- N2O adsorbed on the α-cristobalite SiO2 (101) surface (4.9 single silanols nm⁻²), associative (non-dissociative) adsorption at 0.61 nm⁻²: RPBE-D3//r2SCAN+rVV10 (remark: the same calculation in r2SCAN+rVV10 missed its lab check) E_slab+ads − E_slab − E_ads,free -0.20 eV
- Si(OEt)4 adsorbed on Si(110), with one H on each top Si atom, associative (non-dissociative) adsorption at 0.80 nm⁻²: rev-vdW-DF2//r2SCAN+rVV10 (remark: not checked against measurements) E_slab+ads − E_slab − E_ads,free -0.60 eV
- MoCp(CO)2(NO) adsorbed on Mo(110): optB88-vdW//rev-vdW-DF2 (remark: the same calculation in rev-vdW-DF2 missed its lab check; some starts fell apart, so it may be short-lived) chemisorption or physisorption energy (negative if bound) -5.96 eV, formation energy relative to Mo(s), CH4(g), H2O(g), NH3(g) and H2(g) 5.46 eV
- ClF3 adsorbed on the fluorinated α-Al2O3(0001) surface with a bridging F density of 15.3 nm⁻², associative (non-dissociative) adsorption at 0.73 nm⁻²: HSE06-D3//r2SCAN+rVV10 (remark: not checked against measurements) E_slab+ads − E_slab − E_ads,free -0.23 eV
- N2H4 adsorbed on fluorinated monoclinic HfO2(001), with 7.6 bridging F per nm², coverage 0.95 per nm², intact: rev-vdW-DF2//r2SCAN+rVV10 (remark: not checked against measurements; one of several forms of this termination; the surface is metastable, as it has a lower form) E_slab+ads − E_slab − E_ads,free -1.93 eV
- HfCl4 on clean β-Si3N4(10-10), associative (non-dissociative) adsorption at 0.76 nm⁻²: RPA@PBEsol//r2SCAN+rVV10 (remark: not checked against measurements; partly dissociated, with a bond stretched by over 18%; at best metastable, as a reacted form is lower in r2SCAN+rVV10) E_slab+ads − E_slab − E_ads,free -1.73 eV
- thiophene adsorbed on TiN(111), with a full layer of O in the places of the next N, and H on one O in three, associative (non-dissociative) adsorption at 1.08 nm⁻²: rev-vdW-DF2 (remark: not checked against measurements; an idealized termination) E_slab+ads − E_slab − E_ads,free -0.47 eV
- atomic F/Rh(111), clean surface, 1.01/nm² coverage: rev-vdW-DF2 (remark: the same calculation in r2SCAN+rVV10 missed its lab check) E_slab+ads − E_slab − E_ads,free -3.79 eV, E(adsorbate/surface) − E(surface) − ½E(F2) -2.61 eV
- CO adsorption complex on clean W(110), associative (non-dissociative) adsorption at 0.88 nm⁻²: RPBE (remark: the same calculation in r2SCAN+rVV10 missed its lab check) E_slab+ads − E_slab − E_ads,free -1.57 eV
- H2 on the hydroxylated (0001) surface of hexagonal La2O3 carrying 10.0 OH groups per nm², associative (non-dissociative) adsorption at 0.83 nm⁻²: rev-vdW-DF2//r2SCAN+rVV10 (remark: not checked against measurements; one of several forms of this termination; the surface is metastable, as it has a lower form) E_slab+ads − E_slab − E_ads,free -0.09 eV
- SiH3CH3/Cu(111): optB88-vdW//rev-vdW-DF2 (remark: the same calculation in rev-vdW-DF2 missed its lab check) chemisorption or physisorption energy (negative if bound) -0.30 eV, reaction energy to form it from the gases CH4, SiH4 and H2 -0.06 eV
- CoCp(CO)2 adsorbed on hydroxylated monoclinic ZrO2(-111), with 4.5 bridging OH per nm², associative (non-dissociative) adsorption at 0.75 nm⁻²: rev-vdW-DF2//r2SCAN+rVV10 (remark: not checked against measurements) E_slab+ads − E_slab − E_ads,free -0.71 eV
- Si3H8 adsorbed on the O-precovered (12.1 nm⁻²), Si-terminated (112) surface of tetragonal MoSi2, supercell area of 1.24 nm²: r2SCAN+rVV10//rev-vdW-DF2 (remark: the same calculation in rev-vdW-DF2 missed its lab check on clean surfaces; the surface itself rearranges; the layer has a lower arrangement that the search missed; may include a further rebuilding of the surface) chemisorption or physisorption energy (negative if bound) -0.76 eV
- atomic N adsorbed on fluorinated bixbyite Y2O3(111), with 3.1 bridging F per nm², 0.52/nm² coverage: r2SCAN+rVV10 (remark: not checked against measurements; a bond of the surface opens) E_slab+ads − E_slab − E_ads,free -1.87 eV, E(adsorbate/surface) − E(surface) − ½E(N2) 2.93 eV
- Pt(MeCp)(CH3)3 adsorbed on Si-terminated PtSi(011) (axes b < a < c) precovered with 3.8 N(CH3)2 per nm², supercell area of 1.58 nm²: optB88-vdW//rev-vdW-DF2 (remark: the same calculation in rev-vdW-DF2 missed its lab check on clean surfaces) chemisorption or physisorption energy (negative if bound) -0.72 eV